Computed values

Task: estimate the r2SCAN on r2SCAN+rVV10 geometries result for the reaction Si-O + HCl → Si-Cl + H-O of one molecule with one Si-O bond in carbon-doped oxide (SiCOH) with one CH3 for every three Si (amorphous Si30C10O55H30 model) (attack on Si bonded to 3 O and 1 C, cleaving one 1.65 Å bond to O that bridges 2 Si at 122°, site chosen for low TS energy) (remark: barely checked against measurements; the glass is a bond-switching model; probably about 0.2 eV too low, to judge by coupled cluster on molecules).
Answer: ΔE‡ (relative to the separated gas molecule and glass) 1.03 eV and transition-state energy above the molecule's lowest state beside the bond 1.25 eV